Simulation summary

A (110) film of ZnS (about 10 Å thick, with Se for the outermost S) was studied in DFT-PBEsol, where its ionization energy equals 5.7 eV.
A sheet of skippenite (Bi2Se2Te) [R-3m] (1 layer) was studied in PBE+D3(BJ), where its ionization energy equals 5.9 eV.
An isolated sheet of GeHfO$_3$ was studied in DFT (r2SCAN), where its ionization energy equals 6.1 eV.
Within DFT-PBEsol, the (010) surface plane of ZnSiPAs [Cc] (7.7 Å film) is found to have an ionization energy of 5.3 eV.
Within PBE+D3(BJ), an isolated sheet of B$_4$N$_3$P [R$\bar{3}$m] (2 layers) is found to have an ionization energy of 6.0 eV.
Within hybrid DFT (HSE06), the (010) surface plane of Al$_3$AsSb$_2$ [Imm2] (6.4 Å film) is found to have an ionization energy of 5.6 eV.
Within DFT (r2SCAN), the (110) surface of Pb2Sn4Se3Te3 [P2/m] (7.6 Å film) is found to have an ionization energy of 5.0 eV.
The (010) surface plane of TlVO$_3$ [Pbcm] (5.5 Å film) was studied in AM05, where its ionization energy equals 6.9 eV.
Within BLYP, the (100) surface plane of beta-NaFeO2-type LiGaS$_2$ (16.4 Å film) is found to have an ionization energy of 5.8 eV.
Within DFT (r2SCAN), an isolated sheet of GeBi$_2$Se$_4$ [R3m] (1 layer) (remark: doubtful) is found to have an ionization energy of 5.0 eV.
Within PBE+D3(BJ), the (110) surface plane of zinc-blende GaAs [F$\bar{4}$3m] (22.4 Å film) is found to have an ionization energy of 4.7 eV. When it is measured, the ionisation energy is 5.5 eV (zinc blende, single crystal, (110) face, cleaved in UHV).
The (001) surface plane of ScGaO$_3$ [C2/m] (5.9 Å film) was studied in DFT-PBE, where its ionization energy equals 6.6 eV.